- m-HfO$_2$, vacant hafnium site ($\mathrm{Va_{Hf}}$), spin magnetic moments of 1 and 0 μB in charge states -3 and -4, respectively: r²SCAN (remark: one charge is never the lowest (negative U); this method missed its lab check) (−4/−3) level relative to the valence band maximum 1.17 eV, (−4/−3) level's depth below the conduction band minimum 3.42 eV
- 3C-SiC, platinum in an interstitial position ($\mathrm{Pt_{i}}$): HSE (remark: a lower state may be missing; spin-orbit coupling matters here, and is left out; less sure for a partly filled d or f shell; this method missed its lab check) (+1/+2) level relative to the valence band maximum 0.84 eV, (+1/+2) level's depth below the conduction band minimum 1.39 eV, (0/+1) level relative to the valence band maximum 1.18 eV, (0/+1) level's depth below the conduction band minimum 1.05 eV